Simulation summary

gas-phase protolysis Rh(EtCp)(cod) + N2H4 → Rh(NH2NH)(cod) + EtCpH, EtCpH: 1-ethylcyclopentadiene, cod: 1,5-cyclooctadiene by ωB97X-D3(BJ) => internuclear separation of the reacting Rh–C bond in the first reactant 2.21 Å, Mayer bond order in reactant 1 of the Rh–C bond involved in the reaction 1.80, Hirshfeld charge of Rh in the first reactant 0.35 e, d(H–N) of the reacting bond in the second reactant 1.02 Å, Mayer bond order in reactant 2 of the H–N bond involved in the reaction 0.99
the gas-phase ligand exchange Rh(CH2CHCH2)3 + Zn(C2H5)2 → Rh(CH2CHCH2)2(C2H5) + Zn(CH2CHCH2)(C2H5) by ωB97X-D3(BJ) => length of the newly formed Rh–C bond in the first product 2.03 Å, Mayer bond order of the new Rh-C bond in the first product 0.96, Hirshfeld charge of Rh in the first product 0.37 e, d(Zn–C) of the new bond in the second product 1.96 Å, Mayer bond index for the Zn-C bond formed in the second product 1.02, Hirshfeld partial charge q(Zn) in the second product 0.49 e